compound; system; functional; calculated band gap [eV]; measured
cubic perovskite BZO; +2.4% biaxial strain in (110), no Poisson relaxation; PBEsol; 2.84; unstrained BaZrO3 (cubic perovskite, Pm-3m): band gap 5.33 eV
CuSnO2; ultrathin sheet, biaxially strained in plane by -0.75%; PBE; 0.00; -